Pt3IrSi4 [Pm, No. 6]; LDA; mean density of states in a window of roughly ±0.2 eV centred on E_F 0.228 states/eV per atom
TiCu [Amm2, No. 38], -1% uniaxial strain along [100]; PBEsol; mean density of states in a window of roughly ±0.2 eV centred on E_F 1.036 states/eV per atom
HfAgGa2 [P4/mmm, No. 123], +3% biaxial strain in the (001) plane; r²SCAN (remark: doubtful); mean density of states in a window of roughly ±0.2 eV centred on E_F 0.312 states/eV per atom; strain energy 15.99 meV/atom
NbWMo2 [P2/m], -1% biaxial strain in the (001) plane; WC; mean density of states in a window of roughly ±0.2 eV centred on E_F 0.471 states/eV per atom; average band velocity magnitude at E_F 7.259 10⁵ m/s
B27 TiSi, -1% uniaxial strain along [010]; LDA; mean density of states in a window of roughly ±0.2 eV centred on E_F 0.303 states/eV per atom; strain energy 1.240 meV/atom; uniaxial stress (tension positive) -2.307 GPa
AgInPI [R3m, No. 160]; optB88-vdW; mean density of states in a window of roughly ±0.2 eV centred on E_F 0.302 states/eV per atom; average band velocity magnitude at E_F 5.077 10⁵ m/s
AgAlTe2 [Amm2, No. 38]; r²SCAN+D3(BJ)-ATM; mean density of states in a window of roughly ±0.2 eV centred on E_F 0.211 states/eV per atom; average band velocity magnitude at E_F 9.887 10⁵ m/s
PdB [Pnma, No. 62], on the lattice of CoB; PBE; mean density of states in a window of roughly ±0.2 eV centred on E_F 0.225 states/eV per atom